Within r2SCAN meta-GGA, the complex formed by zirconium at the silicon position and sulfur at the oxygen position in α-quartz silicon(IV) oxide (charge 0) is found to have a Bader charge on a single O atom at 3.6 Å from the defect centre of -1.61 e, a mean Bader charge on 2 O atoms at 3.8 Å from the defect centre of -1.62 e, a Bader charge on a single Si atom at 3.8 Å from the defect centre of 3.23 e, a Bader charge on a single Si atom at 3.9 Å from the defect centre of 3.22 e, a Bader charge on a single O atom at 3.9 Å from the defect centre of -1.62 e and a Bader charge on a single O atom at 4.0 Å from the defect centre of -1.62 e.
the electron-induced loss of a singly charged fluorine cation from gas-phase SF2Br leaving neutral SFBr and 2 free electrons was studied in ωB97M-V//ωB97X-D3(BJ) (remark: not checked against measurements), where its minimum energy thermochemically required for the reaction at 0 K equals 19.50 eV.